DFT results

crystal; space group; system; theory; remark; substitution energy [eV]
Ga5AlSn intermetallic; P4/mmm; substitutional Cd on the Sn site, sublattice concentration 1/4; DFT (r2SCAN); -; -0.1
BaAuO2; P63/mmc; S substituting for O, 1 in 16; r2SCAN+D3(BJ); -; 1.3
Hf3Zr5N8; R-3m; C substituting for N (next to 3 Hf and 3 Zr), 1 in 16; hybrid DFT (HSE06); -; 1.1
MoFeRh14 intermetallic; P4/mmm; substitutional Ni on the Rh site (site 2 of 5), sublattice concentration 1/28; r2SCAN+rVV10; -; -0.1
normal spinel MgAl2O4; -; substitutional In on the Mg site, sublattice concentration 1/8; SevenNet-l3i5 (machine-learned potential); -; 4.9
tantalum iron phosphide Ta4FeP; P4/mcc; substitutional Zn on the Fe site, sublattice concentration 1/4; DFT-PBEsol; -; 0.7
stannite Cu2CdSnS4; I-42m; substitutional Mn on the Cu site, sublattice concentration 1/8; DFT-PBEsol; -; 0.4
infinite-layer SrCuO2; P4/mmm; Ga substituting for Cu, 1 in 8; r2SCAN+SOC; -; -1.8
Pb3S2Se; C2/c; substitutional Sb on the Se site, sublattice concentration 1/6; SevenNet-l3i5 (machine-learned potential); -; 1.4
indium gallium antimonide In2Ga3Sb5; F222; substitutional Hg on the Ga site (site 2 of 2), sublattice concentration 1/9; PBEsol+D3; doubtful: it includes the strain energy of another functional's geometry; 0.8
lutetium copper oxide LuCuO2; P63/mmc; substitutional Sr on the Lu site, sublattice concentration 1/8; MS-PBEl; doubtful: it includes the strain energy of another functional's geometry; 3.1
Cd2P3I; C2/c; substitutional Te on the I site, sublattice concentration 1/6; BEEF-vdW; -; 1.4
In3Ga3P2Sb4; Cm; substitutional Al on the In site (site 3 of 3), sublattice concentration 1/9; hybrid DFT (HSE06); -; -0.5
RbSnSe2S; P-1; Cl substituting for Se (5-fold site), 1 in 12; DFT (r2SCAN); -; -0.1
hafnium cobalt germanide HfCoGe; P4/nmm; substitutional Ga on the Ge site, sublattice concentration 1/8; DFT-PBEsol; -; 0.7
B4N3P; Amm2; substitutional Se on the P site, sublattice concentration 1/8; DFT-PBEsol; -; 3.2
wurtz-stannite MgCu2SiS4; -; substitutional In on the Si site, sublattice concentration 1/4; DFT (r2SCAN); -; 0.9
vanadium molybdenum boride V3Mo3B4; C2; substitutional Nb on the vanadium site (6-fold site), sublattice concentration 1/9; MACE-MPA-0 (machine-learned potential); -; 0.2
Mg2PdBi intermetallic; P4/mmm; substitutional Li on the Mg site, sublattice concentration 1/16; r2SCAN+SOC; doubtful: it includes the strain energy of another functional's geometry; -0.1
GeSi3; P-4m2; substitutional Co on the Si site (site 3 of 4), sublattice concentration 1/24; DFT-PBEsol; -; 1.5
potassium tantalum niobium oxide K2TaNbO6; Cm; substitutional Zr on the Nb site, sublattice concentration 1/4; r2SCAN+D3(BJ); doubtful: it includes the strain energy of another functional's geometry; 0.5
calcium palladium antimonide Ca2Pd6Sb; C2/m; substitutional Li on the Pd site (10-fold site), sublattice concentration 1/24; DFT (r2SCAN); -; 0.0
cobalt silicide CoSi4; I4/mmm; substitutional Zn on the Co site, sublattice concentration 1/5; AM05; doubtful: it includes the strain energy of another functional's geometry; 4.0
TiAl intermetallic; P3m1; substitutional Nb on the Ti site (site 1 of 5), sublattice concentration 1/20; SevenNet-0 (machine-learned potential); -; 0.2